Simulation summary

According to optB88-vdW//r2SCAN+rVV10, an inhibitor layer of aniline (bound by aniline → aniline*) on clean Ir(111) surface (1.59 nm² surface unit cell) (remark: r2SCAN+rVV10 missed its lab check on layers' densities and losses) has a reaction energy per added molecule (from 0 to 0.6 per nm²) of -2.20 eV.
According to ωB97M-V//r2SCAN+rVV10, an inhibitor layer of methanesulfonic acid (bound by MeSO3H + OH* → CH3SO3* + H2O) on amorphous SiO2 with 4.1 OH/nm² (1.45 nm² surface unit cell) (remark: r2SCAN+rVV10 missed its lab check on layers' densities and losses; one patch of a glass that a learned potential made; the slab has a lower form) has a reaction energy per added molecule (from 0 to 0.7 per nm²) of -0.50 eV, a reaction energy per added molecule (from 0.7 to 1.4 per nm²) of -0.28 eV, a reaction energy per added molecule (from 1.4 to 2.1 per nm²) of -0.23 eV, a reaction energy per added molecule (from 2.1 to 2.8 per nm²) of -0.11 eV, a reaction energy per added molecule (from 2.8 to 3.4 per nm²) of -0.20 eV and a reaction energy per added molecule (from 3.4 to 4.1 per nm²) of 0.64 eV.
At the optB88-vdW//r2SCAN+rVV10 level, an inhibitor layer of bis(dimethylamino)dimethylsilane (bound by SiMe2(NMe2)2 + H* → SiC4H12N* + C2H7N) on disordered RuO2 layer on Ru(0001), with 3.8 OH per nm² (a model of ruthenium's native oxide) (1.57 nm² cell) (remark: r2SCAN+rVV10 missed its lab check on layers' densities and losses; its electronic state is in doubt; one patch of a glass that a learned potential made) shows a reaction energy per added molecule (from 0 to 0.6 per nm²) of -1.38 eV, a reaction energy per added molecule (from 0.6 to 1.3 per nm²) of -1.37 eV, a reaction energy per added molecule (from 1.3 to 1.9 per nm²) of -1.00 eV and a reaction energy per added molecule (from 1.9 to 2.5 per nm²) of -0.29 eV.
According to optB88-vdW//r2SCAN+rVV10, an inhibitor layer of acetic acid (bound by AcOH + OH* → C2H3O2* + H2O) on a-WO3 surface (4.1 OH nm⁻²) representing the native oxide of tungsten (1.46 nm² surface unit cell) (remark: r2SCAN+rVV10 missed its lab check on layers' densities and losses; another form might fill its gaps; one patch of a glass that a learned potential made) has a reaction energy per added molecule (from 2.7 to 3.4 per nm²) of 0.23 eV and a reaction energy per added molecule (from 3.4 to 4.1 per nm²) of 0.42 eV.
According to rev-vdW-DF2, an ordered monolayer of the thiol C6H6S (R-SH → RS* + ½ H2, R = phenyl) on unmodified TiN (100) surface (remark: not checked against measurements; a small difference, which magnifies errors) has a reaction energy per added molecule (on going from 3.20 to 3.74 per nm², negative if favourable) of -1.1 eV and a reaction energy per added molecule (on going from 3.74 to 4.48 per nm², negative if favourable) of -0.4 eV.
According to optB88-vdW on rev-vdW-DF2 geometries, an ordered monolayer of the thiol C10H5F17S (R-SH → RS* + H*, R = 1H,1H,2H,2H-perfluorodecyl, H* on a surface anion) on bare monoclinic ZrO2(-111) (remark: not checked against measurements; a small difference, which magnifies errors; at one density or more, protons moved, so the layer isn't quite the equation's product) has a reaction energy per added molecule (on going from 2.25 to 3.38 per nm², negative if favourable) of -2.1 eV.
According to HSE06-D3(BJ)//r2SCAN+rVV10, an inhibitor layer of butanoic acid (bound by nPrCOOH + NH2* → C4H7O2* + NH3) on a-Si3N4 with 4.3 NH2/nm² and 4.3 NH/nm² (1.16 nm² surface unit cell) (remark: r2SCAN+rVV10 missed its lab check on layers' densities and losses; one patch of a glass that a learned potential made; the slab has a lower form) has a reaction energy per added molecule (from 0 to 0.9 per nm²) of -0.88 eV, a reaction energy per added molecule (from 0.9 to 1.7 per nm²) of -0.67 eV, a reaction energy per added molecule (from 1.7 to 2.6 per nm²) of -0.67 eV, a reaction energy per added molecule (from 2.6 to 3.4 per nm²) of -0.47 eV and a reaction energy per added molecule (from 3.4 to 4.3 per nm²) of -0.46 eV.
At the rev-vdW-DF2//r2SCAN+rVV10 level, an inhibitor layer of 1,2-ethanedithiol (bound by ethanedithiol + OH* → C2H5S2* + H2O) on amorphous HfO2 with 6.7 OH/nm² (1.19 nm² surface unit cell) (remark: r2SCAN+rVV10 missed its lab check on layers' densities and losses; one patch of a glass that a learned potential made; the full layer is unfavourable at 200 °C and 100 Pa) shows a reaction energy per added molecule (from 2.5 to 3.3 per nm²) of 0.22 eV and a reaction energy per added molecule (from 3.3 to 4.2 per nm²) of 0.79 eV.
At the optB88-vdW//r2SCAN+rVV10 level, an inhibitor layer of methoxytrimethylsilane (bound by SiMe3(OMe) → SiC4H11O* + ½ H2) on bare W(110) (1.48 nm² cell) (remark: r2SCAN+rVV10 missed its lab check on layers' densities and losses; a molecule has in effect broken) shows a reaction energy per added molecule (from 1.3 to 2 per nm²) of -1.50 eV, a reaction energy per added molecule (from 2 to 2.7 per nm²) of -0.61 eV and a reaction energy per added molecule (from 2.7 to 3.4 per nm²) of 1.30 eV.
At the rev-vdW-DF2//r2SCAN+rVV10 level, an inhibitor layer of acetylacetone (enol) (bound by Hacac + OH* → C5H7O2* + H2O) on OH-covered Cu2O(100) (5.6 bridging OH per nm²), a model for native Cu oxide (1.43 nm² surface unit cell) (remark: r2SCAN+rVV10 missed its lab check on layers' densities and losses) shows a reaction energy per added molecule (from 0 to 0.7 per nm²) of -0.12 eV, a reaction energy per added molecule (from 0.7 to 1.4 per nm²) of -0.16 eV, a reaction energy per added molecule (from 1.4 to 2.1 per nm²) of -0.21 eV, a reaction energy per added molecule (from 2.1 to 2.8 per nm²) of -0.30 eV and a reaction energy per added molecule (from 2.8 to 3.5 per nm²) of 1.40 eV.
According to BEEF-vdW on rev-vdW-DF2 geometries, an ordered monolayer of the carboxylic acid C13H26O2 (R-COOH → RCOO* + ½ H2, R = dodecyl) on bare Co(0001) surface (remark: not checked against measurements; a small difference, which magnifies errors) has a reaction energy per added molecule (on going from 3.81 to 4.76 per nm², negative if favourable) of -1.2 eV and a reaction energy per added molecule (on going from 4.76 to 5.44 per nm², negative if favourable) of 0.0 eV.
According to BEEF-vdW on rev-vdW-DF2 geometries, an ordered monolayer of the phosphonic acid C11H25O3P (R-PO(OH)2 → RPO3H* + ½ H2, R = undecyl) on bare Mo(110) surface (remark: not checked against measurements; a small difference, which magnifies errors) has a reaction energy per added molecule (on going from 3.58 to 4.09 per nm², negative if favourable) of -4.4 eV and a reaction energy per added molecule (on going from 4.09 to 4.77 per nm², negative if favourable) of -3.5 eV.
At the rev-vdW-DF2//r2SCAN+rVV10 level, an inhibitor layer of (dimethylamino)trimethylsilane (bound by SiMe3(NMe2) → SiC5H14N* + ½ H2) on clean Cu(100) surface (1.01 nm² surface unit cell) (remark: r2SCAN+rVV10 missed its lab check on layers' densities and losses) shows a reaction energy per added molecule (from 0 to 1 per nm²) of -0.16 eV.
According to optB88-vdW//r2SCAN+rVV10, an inhibitor layer of ethanethiol (bound by EtSH → C2H5S* + ½ H2) on clean Ru(0001) surface (1.57 nm² surface unit cell) (remark: r2SCAN+rVV10 missed its lab check on layers' densities and losses) has a reaction energy per added molecule (from 4.4 to 5.1 per nm²) of -1.60 eV, a reaction energy per added molecule (from 5.1 to 5.7 per nm²) of -1.49 eV, a reaction energy per added molecule (from 5.7 to 6.3 per nm²) of -0.90 eV and a reaction energy per added molecule (from 6.3 to 7 per nm²) of -0.34 eV.
According to ωB97M-V//r2SCAN+rVV10, an inhibitor layer of 1,3-dimethylimidazol-2-ylidene (bound by IMe → IMe*) on amorphous Al2O3 with 7.2 OH/nm² (1.11 nm² surface unit cell) (remark: r2SCAN+rVV10 missed its lab check on layers' densities and losses; one more molecule would fit; one patch of a glass that a learned potential made; the slab has a lower form) has a reaction energy per added molecule (from 0 to 0.9 per nm²) of -1.94 eV and a reaction energy per added molecule (from 0.9 to 1.8 per nm²) of -0.73 eV.
According to r2SCAN+rVV10 on rev-vdW-DF2 geometries, an ordered monolayer of the phosphonic acid C8H19O3P (R-PO(OH)2 → RPO3H* + ½ H2, R = octyl) on bare Au(111) surface (remark: not checked against measurements; without the herringbone reconstruction; a small difference, which magnifies errors) has a reaction energy per added molecule (on going from 3.43 to 3.92 per nm², negative if favourable) of -1.2 eV and a reaction energy per added molecule (on going from 3.92 to 4.58 per nm², negative if favourable) of -1.7 eV.
At the r2SCAN+rVV10 level, an inhibitor layer of butanethiol (bound by BuSH + OH* → C4H9S* + H2O) on hydroxylated rutile SnO2(110), with 4.7 terminal OH and 4.7 bridging OH per nm² (1.29 nm² surface unit cell) (remark: this method missed its lab check on layers' densities and losses; this layer may not form) shows a reaction energy per added molecule (from 0 to 0.8 per nm²) of -0.26 eV, a reaction energy per added molecule (from 0.8 to 1.6 per nm²) of -0.32 eV, a reaction energy per added molecule (from 1.6 to 2.3 per nm²) of -0.14 eV, a reaction energy per added molecule (from 2.3 to 3.1 per nm²) of -0.11 eV and a reaction energy per added molecule (from 3.1 to 3.9 per nm²) of 0.57 eV.
According to r2SCAN+rVV10 on rev-vdW-DF2 geometries, an ordered monolayer of the carboxylic acid C13H26O2 (R-COOH → RCOO* + ½ H2, R = dodecyl) on bare Ag(111) surface (remark: not checked against measurements; a small difference, which magnifies errors) has a reaction energy per added molecule (on going from 3.97 to 4.63 per nm², negative if favourable) of -1.3 eV and a reaction energy per added molecule (on going from 4.63 to 5.56 per nm², negative if favourable) of -1.9 eV.
At the rev-vdW-DF2 level, an ordered monolayer of the phosphonic acid C4H11O3P (R-PO(OH)2 → RPO3H* + ½ H2, R = butyl) on bare Ta(110) surface (remark: not checked against measurements; a small difference, which magnifies errors) shows a reaction energy per added molecule (on going from 3.72 to 4.35 per nm², negative if favourable) of -3.7 eV.
At the r2SCAN+rVV10 level, an inhibitor layer of aniline (bound by aniline + OH* → C6H6N* + H2O) on model native oxide of Mo: a-MoO3, 4.1 OH nm⁻² (1.46 nm² surface unit cell) (remark: this method missed its lab check on layers' densities and losses; one patch of a glass that a learned potential made; this layer may not form) shows a reaction energy per added molecule (from 0 to 0.7 per nm²) of -0.11 eV, a reaction energy per added molecule (from 0.7 to 1.4 per nm²) of 0.24 eV, a reaction energy per added molecule (from 1.4 to 2 per nm²) of 0.06 eV, a reaction energy per added molecule (from 2 to 2.7 per nm²) of 0.07 eV and a reaction energy per added molecule (from 2.7 to 3.4 per nm²) of 0.69 eV.
At the optB88-vdW on rev-vdW-DF2 geometries level, an ordered monolayer of the thiol C12H26S (R-SH → RS* + ½ H2, R = dodecyl) on bare Rh(111) surface (remark: not checked against measurements; a small difference, which magnifies errors) shows a reaction energy per added molecule (on going from 4.02 to 4.60 per nm², negative if favourable) of -2.9 eV and a reaction energy per added molecule (on going from 4.60 to 5.36 per nm², negative if favourable) of -2.0 eV.